Computed values

DFT-r2SCAN run on InGeTaS5 in P-1, (101) surface, ending in 3 S over InS2, from the bulk band edges finished: ionization energy = 5.9 eV
r²SCAN+rVV10 with HSE06 band edges run on trigonal RhSF in P3m1, substitutional P impurity at the S site (P_S) finished: transition level above valence band (+1/0) = 0.36 eV, transition level below conduction band (+1/0) = 1.68 eV, transition level above valence band (0/-1) = 1.07 eV, transition level below conduction band (0/-1) = 0.98 eV
DFT-HSE06 run on NdP5 in P21/m, (110) surface, ending in P over P and P, from the bulk band edges (remark: 4f levels left out) finished: ionization energy = 5.4 eV
DFT-HSE06 run on orthorhombic TiGeO4 (1 0 0) in Cmmm, O-terminated, with TiGeO2 beneath, from the bulk band edges finished: ionization energy = 8.6 eV
r²SCAN with HSE06 band edges run on Mg2InPN4 in Pmn21, interstitial H, in the growth that favours it most finished: formation energy with Fermi level in mid gap = 1.05 eV
DFT-r2SCAN run on monoclinic CsNH2SO3 (1 0 0) in P21/c, O-terminated, with Cs beneath, from the bulk band edges finished: electron affinity = 0.5 eV
r²SCAN+U run on Ni2.167Mn0.833V2O8 in Cmce, disordered solid solution finished: formation energy = -2.0 eV/atom
r²SCAN+rVV10 run on BeSnSb2 in I-42d, (101) surface, ending in half a plane of Sb over Sn, from the bulk band edges finished: electron affinity = 4.2 eV
r²SCAN with HSE06 band edges run on tetragonal Ba3Hf2O7 in I4/mmm, substitutional La impurity at the Ba site (La_Ba), on the 4e position, fractional coordinates 0, 0, 0.19 (remark: further charges may be stable) finished: unpaired electrons (charge +1) = 0.00, unpaired electrons (charge 0) = 1
RPA+ on HSE06's orbitals run on SiC, Cl migration by the interstitial mechanism, 3C, charge +1 (remark: this method missed its lab check) finished: migration barrier (in all three dimensions) = 1.75 eV
r²SCAN+rVV10 with HSE06 band edges run on hexagonal W2MoSe2S4 in P-6m2, vacancy on the S sublattice (V_S), Wyckoff site 2h, x = 1/3, y = 2/3, z = 0.41 (remark: further charges may be stable) finished: transition level above valence band (0/-1) = 1.20 eV, transition level below conduction band (0/-1) = 0.28 eV, transition level above valence band (-1/-2) = 1.32 eV, transition level below conduction band (-1/-2) = 0.16 eV
DFT-r2SCAN run on hexagonal LuCuO2 (10-10) in P63/mmc, CuO2-terminated, with 2 Lu beneath finished: calculated gap at face = 2.31 eV